Simulation summary

Q: What does DFT-r2SCAN give for an N dangling bond (backed by two Si) with added H near the interface of SiO2 on Si3N4 (model 2) (d<sub>int</sub> = 2.9 Å (in a-Si<sub>3</sub>N<sub>4</sub>, from interface #2)) (remark: one site in one model; this method missed its lab check)?
A: The N-H bond length (charge state 0) is 1.008 Å, the harmonic N-H stretch wavenumber (charge state 0) is 3592 cm-1, the anharmonic N-H stretch wavenumber (charge state 0) is 3443 cm-1, the harmonic N-D stretch wavenumber (charge state 0) is 2625 cm-1 and the anharmonic N-D stretch wavenumber (charge state 0) is 2545 cm-1.

Q: What does DFT-r2SCAN give for a regular Si-Si bond with added NH near the interface of SiO2 on Si0.75Ge0.25(001) strained to Si (distance from interface 1 into the Si<sub>0.75</sub>Ge<sub>0.25</sub>: 1.6 Å) (remark: one site in one model; this method missed its lab check)?
A: The N-H bond length (charge state 0) is 1.014 Å, the harmonic N-H stretch wavenumber (charge state 0) is 3507 cm-1, the anharmonic N-H stretch wavenumber (charge state 0) is 3356 cm-1, the harmonic N-D stretch wavenumber (charge state 0) is 2563 cm-1 and the anharmonic N-D stretch wavenumber (charge state 0) is 2482 cm-1.